First-principles data

Ga1 Li1 O8 W2 (P2/c, monoclinic), sheared by +4.5% between the [001] and [010] axes
functional: SevenNet-0 (machine-learned potential)
energy relative to the unstrained cell: 4.578 meV/atom
shear stress: 2.881 GPa

Pb2ZrTiO6 (P4mm), -1% biaxial strain in the (100) plane
functional: PET-MAD-S 1.6+D3(BJ) (machine-learned potential)
energy relative to the unstrained cell: 1.762 meV/atom
mean in-plane stress, positive in tension: -2.206 GPa

Ca1 Ga1 Ge1 H1 (P3m1, trigonal), (0001) in-plane biaxial strain of +1%
functional: GGA-PBE
energy relative to the unstrained cell: 1.650 meV/atom
mean in-plane stress, positive in tension: 1.522 GPa

La1 O8 Sc1 Ta2 (Cm, monoclinic), ε_[100] = -1%, uniaxial
functional: MACE-MPA-0 (machine-learned potential)
energy relative to the unstrained cell: 0.459 meV/atom
uniaxial stress, positive in tension: -1.060 GPa

Hf1 Ti8 (Amm2, orthorhombic), (001) in-plane biaxial strain of +1%
functional: PET-MAD-S 1.6 (machine-learned potential)
energy relative to the unstrained cell: 2.317 meV/atom
mean in-plane stress, positive in tension: 2.069 GPa

Ag1 Au5 (P2/m, monoclinic), (001) in-plane biaxial strain of +2.4%
functional: GGA-PBEsol
remark: doubtful
energy relative to the unstrained cell: 14.44 meV/atom

Bi1 Sb3 Se1 Te5 (Cm, monoclinic), (100) in-plane biaxial strain of -4.5%
functional: PBE+D3
energy relative to the unstrained cell: 32.08 meV/atom
mean in-plane stress, positive in tension: -3.629 GPa

NaAg4Sb2 (R-3m), +3% uniaxial strain along [1-100]
functional: PET-OMat-S (machine-learned potential)
energy relative to the unstrained cell: 1.414 meV/atom
uniaxial stress, positive in tension: 0.455 GPa

Hf2GeSiO8 (I-4), +3% biaxial strain in the (110) plane, other dimensions held
functional: GGA-PBE
remark: doubtful
energy relative to the unstrained cell: 25.07 meV/atom

O10 Sr4 Ti3 (I4/mmm, tetragonal), uniaxially strained by +1.6% along [100], zero transverse strain
functional: PET-OMat-S (machine-learned potential)
energy relative to the unstrained cell: 2.630 meV/atom
uniaxial stress, positive in tension: 3.966 GPa

Cd1 Hg3 Mg2 O6 (R3, rhombohedral), under biaxial strain of +2% in the (0001) plane, other dimensions fixed
functional: CHGNet 0.3.0 (machine-learned potential)
energy relative to the unstrained cell: 7.110 meV/atom
mean in-plane stress, positive in tension: 3.552 GPa

Cu6 Se5 Te1 (P3m1, trigonal), (0001) in-plane biaxial strain of -1%
functional: GGA-PBE
energy relative to the unstrained cell: 1.511 meV/atom
mean in-plane stress, positive in tension: -1.109 GPa

Sc2InGaO6 (Cm), +0.75% uniaxial strain along [010]
functional: MACE-MPA-0 (machine-learned potential)
energy relative to the unstrained cell: 0.356 meV/atom
uniaxial stress, positive in tension: 1.240 GPa

zircon-type ThGeO4, ε_[100] = -2%, uniaxial
functional: GGA-PBEsol
energy relative to the unstrained cell: 4.635 meV/atom
uniaxial stress, positive in tension: -5.288 GPa

GeSi3O8 (P2/m), -3.6% uniaxial strain along [100], other dimensions held
functional: GGA-PBE
energy relative to the unstrained cell: 13.62 meV/atom
uniaxial stress, positive in tension: -14.17 GPa

ordered Cd0.5Zn0.5Te (P3m1, trigonal), (0001) in-plane biaxial strain of +1.5%
functional: CHGNet 0.3.0 (machine-learned potential)
energy relative to the unstrained cell: 1.351 meV/atom
mean in-plane stress, positive in tension: 0.427 GPa